Simulation summary

the bond-breaking step BH3* → BH2* + H* on oxygen-precovered molybdenum (110), 10.7 O nm⁻² (A = 1.12 nm²) was studied in harmonic transition-state theory on optB88-vdW//rev-vdW-DF2 (remark: the same calculation in rev-vdW-DF2 missed its lab check on clean surfaces' barriers; the layer has a lower arrangement that the search missed; the barrier may be far too high, as the path may not begin at the reactant's lowest pose; the layer rearranges into a higher form than its reference, and a lower one may exist; the barrier may be too low, as DFT didn't follow the whole path), where its log₁₀ of the forward rate constant kf (s⁻¹) at 200 °C equals 5.5, its log₁₀ of the forward rate constant kf (s⁻¹) at 300 °C equals 6.8 and its log₁₀ of the forward rate constant kf (s⁻¹) at 400 °C equals 7.8.

Within harmonic transition-state theory on optB88-vdW//rev-vdW-DF2, the reaction RuCp2* + O* → Ru(cyclo[CCHCHCHCH])(Cp)* + OH* on Ru(0001) precovered with 10.1 O per nm² (A = 1.59 nm²) (remark: the same calculation in rev-vdW-DF2 missed its lab check on clean surfaces' barriers; includes a transfer of charge that depends on the cell, and is probably overstated; may be too fast, as any rise to the separated fragments isn't counted) is found to have a 200 °C forward rate constant per site at unit coverages, log10(k/s⁻¹) of 0.2, a 300 °C forward rate constant per site at unit coverages, log10(k/s⁻¹) of 2.2 and a 400 °C forward rate constant per site at unit coverages, log10(k/s⁻¹) of 3.6.